Calculated properties

| Formula | Case | Functional | Remark | Formation energy (charge +5, Fermi level at VBM) [eV] |
|---|---|---|---|---|
| tetragonal perovskite barium titanate | As_O, on the 1b site with 2 Ti neighbours at a mean 2.05 Å, in the growth that favours it most, with chemical potentials relative to the elements of -0.18 eV for As and -4.18 eV for O | r²SCAN with HSE06 band edges | the perfect host is probably unstable at 0 K; an unsure finite-size correction; not checked against measurements | -5.63 |